First-principles data

At the PBE0 level, Pb2ZnF6 (P-3m1) shows a volume of 13.5 Å³/atom.
At the r2SCAN+U level, MnCl2 (P42/mnm) shows a volume of 23.1 Å³/atom.
According to DFT-r2SCAN, Ce2O27W9 (R-3) (remark: the magnetic order is undecided) has a net moment of 0.04 μB/atom.
According to a fit to the RPA's screening (on r2SCAN's bands), Ba2CdP2 (Cmc21) has an inverse range of the screening of 1.19 Å⁻¹.